We ran DFT-HSE06 on Sc6CO2N2 (No. 12) and found that its calculated band gap is 0.0 eV.
We ran DFT-HSE06 on ZnNiCrO4 (No. 74) and found that its calculated band gap is 0.2 eV.
When Ca2Pd2Sn (No. 43) is calculated with DFT-HSE06, the calculated band gap is 0.0 eV.
When Cs4AlSbCl12 (No. 123) is calculated with DFT-HSE06, the calculated band gap is 1.8 eV.
When Cd3ZnCl8 (No. 166) is calculated with DFT-HSE06, the calculated band gap is 5.0 eV.
We ran DFT-r2SCAN on Hf3Se4 (C2/m) and found that its calculated band gap is 0.0 eV.
We ran DFT-HSE06 on BaAg2SiSeS3 (No. 8) and found that its calculated band gap is 1.8 eV.
When C18H14Cl2N2Pd (No. 15) is calculated with DFT-HSE06, the calculated band gap is 3.6 eV.